We ran PBE0-D3(BJ) on the gas-phase reaction Rh(iPr-amd)(cod) + H2 → RhH(cod) + HiPr-amd (cod: 1,5-cyclooctadiene, iPr-amd: N,N'-diisopropylacetamidinato) and found that its magnitude of the imaginary frequency at the transition state is 347 cm⁻¹, its H···H separation in the TS geometry for the bond undergoing cleavage is 0.860 Å, its transition-state Rh-N bond length (bond being broken) is 2.676 Å, its transition-state N-H bond length (bond being formed) is 1.676 Å and its transition-state Rh-H bond length (bond being formed) is 1.814 Å.

When the gas-phase reaction WO2Br2 + SiH4 → WO2HBr + SiH3Br is calculated with PBE0-D3(BJ), the magnitude of the imaginary frequency at the transition state is 267 cm⁻¹, the transition-state Si-H bond length (bond being broken) is 1.697 Å, the transition-state W-Br bond length (bond being broken) is 2.641 Å, the transition-state W-H bond length (bond being formed) is 1.805 Å and the transition-state Br-Si bond length (bond being formed) is 2.568 Å.

When the gas-phase reaction Si3H8 + HF → SiH2(SiH3)F + SiH4 is calculated with PBE0-D3(BJ), the magnitude of the imaginary frequency at the transition state is 1167 cm⁻¹, the transition-state F-H bond length (bond being broken) is 1.221 Å, the Si···Si separation in the TS geometry for the bond undergoing cleavage is 2.568 Å, the transition-state Si-H bond length (bond being formed) is 1.798 Å and the transition-state Si-F bond length (bond being formed) is 1.995 Å.

We ran PBE0-D3(BJ) on the gas-phase reaction BH2(NMe2) → BH + HNMe2 and found that its magnitude of the imaginary frequency at the transition state is 1415 cm⁻¹, its transition-state B-H bond length (bond being broken) is 1.466 Å, its transition-state B-N bond length (bond being broken) is 1.522 Å and its transition-state N-H bond length (bond being formed) is 1.178 Å.

When the gas-phase reaction SiF3(StBu) → SiF3(SH) + Me2C=CH2 is calculated with PBE0-D3(BJ), the magnitude of the imaginary frequency at the transition state is 678 cm⁻¹, the transition-state C-H bond length (bond being broken) is 1.172 Å, the transition-state S-C bond length (bond being broken) is 3.034 Å and the transition-state S-H bond length (bond being formed) is 2.108 Å.

We ran PBE0-D3(BJ) on the gas-phase reaction InH2(OEt) → InH3 + MeCHO and found that its magnitude of the imaginary frequency at the transition state is 593 cm⁻¹, its transition-state C-H bond length (bond being broken) is 1.768 Å, its transition-state In-O bond length (bond being broken) is 2.266 Å and its transition-state In-H bond length (bond being formed) is 1.849 Å.

We ran PBE0-D3(BJ) on the gas-phase reaction BHCl2 → BCl + HCl and found that its magnitude of the imaginary frequency at the transition state is 550 cm⁻¹, its breaking B-Cl bond distance at the TS is 2.66 Å, its breaking B-H bond distance at the TS is 1.386 Å and its forming Cl-H bond distance at the TS is 1.539 Å.

When the gas-phase reaction SiH3OC(CF3)(CHC(CF3)(O)) → SiHOC(CF3)(CHC(CF3)(O)) + H2 is calculated with ωB97M-V, the magnitude of the imaginary frequency at the transition state is 1364 cm⁻¹, the shortest Si-H distance in the transition state (breaking bond) is 1.498 Å, the longest Si-H distance in the transition state (breaking bond) is 1.694 Å and the length of the forming H-H bond at the TS is 1.203 Å.